Computed values

| Formula | Space group | System | Functional | Result | experimental value |
|---|---|---|---|---|---|
| Hf3MnO | Pm-3m | - | DFT (r2SCAN) | DOS near EF (about ±0.2 eV) 0.507 states/eV per atom; electron spin polarization in an energy window around EF -18.19 %; maximum atom-resolved spin moment 3.845 Bohr magnetons | - |
| ZrNiCuAl | P-3m1 | - | r2SCAN-L | DOS near EF (about ±0.2 eV) 0.521 states/eV per atom; energy difference ΔE with respect to the F-43m phase -5.14 meV/atom | - |
| B19 IrW | - | +1.6% biaxial strain in the (001) plane | DFT-PBEsol | DOS near EF (about ±0.2 eV) 0.605 states/eV per atom; ⟨vF⟩ 5.850 10⁵ m/s; strain-induced change in total energy 16.90 meV/atom; half-trace of the in-plane stress tensor (compression negative) 11.43 GPa | - |
| hexagonal Mn3Ge | - | +2.4% biaxial strain in the (11-20) plane | DFT (r2SCAN) | DOS near EF (about ±0.2 eV) 0.772 states/eV per atom; electron spin polarization in an energy window around EF -40.79 %; maximum atom-resolved spin moment 3.713 Bohr magnetons; strain-induced change in total energy 7.180 meV/atom; half-trace of the in-plane stress tensor (compression negative) 3.222 GPa | unstrained Mn3Ge (D0_19, P63/mmc): ordered moment 2.4 μB (for Mn, 77 K, composition Mn3.4Ge) |
| PdPt2Sb2 | R-3m | -2% uniaxial strain along [1-100] | optB86b-vdW | DOS near EF (about ±0.2 eV) 0.372 states/eV per atom | - |
| HfTiC2 | R-3m, no. 166 | - | DFT-PBEsol | DOS near EF (about ±0.2 eV) 0.150 states/eV per atom; ⟨vF⟩ 5.700 10⁵ m/s; directionally averaged bare plasma frequency 3.560 eV; bare in-plane plasma frequency ωp,ab 3.486 eV; intraband plasma frequency ωp (E ∥ c) 3.704 eV; ⟨ρλ⟩ (orientational average) 25.21 10⁻¹⁶ Ω m² | - |
| W3Hf2 | R-3m, no. 166 | on the lattice of Ti2W3 | r2SCAN+SOC | DOS near EF (about ±0.2 eV) 0.787 states/eV per atom | - |
| epsilon-titanium monoxide | - | - | SCAN | DOS near EF (about ±0.2 eV) 0.109 states/eV per atom | - |